Calculated properties

[LC-ωPBE] HfTiZr2S8 (C2) (remark: doubtful: it includes the strain energy of another functional's geometry): E_mix (ref. HfZrS4 and TiZrS4, both C2/c) = 6.160 meV per atom